First-principles data

| Compound | Space group | Theory | Remark | Result |
|---|---|---|---|---|
| Mg2ZnCd3SeSTe4 | Cm | r2SCAN | - | hole eff. mass (directional harmonic avg.) 0.331 m_0; mixing enthalpy with respect to Cm Mg₃Cd₃SeSTe₄ and Cm Zn₃Cd₃SeSTe₄ -1.867 meV/atom |
| CoSb₂O₆ | P3̄1m | r2SCAN | not the ground state; doubtful | hole eff. mass (directional harmonic avg.) 7.770 m_0 |
| Bi₂LiK₂Cs₃ | R3̄m | HSE06 | doubtful | hole eff. mass (directional harmonic avg.) 1.568 m_0 |
| Cd₄MgS₃TeSe | Pm | r2SCAN | - | hole eff. mass (directional harmonic avg.) 0.407 m_0; mixing enthalpy with respect to R3m MgCd₄S₃Se₂ and R3m MgCd₄S₃Te₂ 0.949 meV/atom |